DFT results

Calculations on Nb adatom on free-standing monolayer 2H-WSe2 with HSE06 (remark: the same atoms are lower as another defect; not checked against measurements) yield a binding energy of the free neutral atom to the sheet (positive if bound) of 1.20 eV.